DFT results

CaPbTe2 [P4/mmm] by PET-OMAD-S (machine-learned potential) => C44 11.93 GPa, Poisson's ratio (Hill) 0.274, isotropic aggregate VP 3.298 km s⁻¹, polycrystalline shear wave velocity 1.841 km s⁻¹, elastic-constant Debye temperature TD 191.2 K
Zr5GaSn2 [I4/mcm, #140] by PET-OMat-S (machine-learned potential) => C44 28.39 GPa, Poisson's ratio (Hill) 0.313, isotropic aggregate VP 4.771 km s⁻¹, polycrystalline shear wave velocity 2.489 km s⁻¹, elastic-constant Debye temperature TD 297.3 K
Na2InBiCl6 [R3] by PET-OMat-S (machine-learned potential) => C44 6.69 GPa, Poisson's ratio (Hill) 0.346, isotropic aggregate VP 2.792 km s⁻¹, polycrystalline shear wave velocity 1.354 km s⁻¹, elastic-constant Debye temperature TD 145.0 K
SrTe3 [P-421m, #113] by MACE-MPA-0 (machine-learned potential) => C44 9.06 GPa, Poisson's ratio (Hill) 0.361, isotropic aggregate VP 2.754 km s⁻¹, polycrystalline shear wave velocity 1.286 km s⁻¹, elastic-constant Debye temperature TD 132.3 K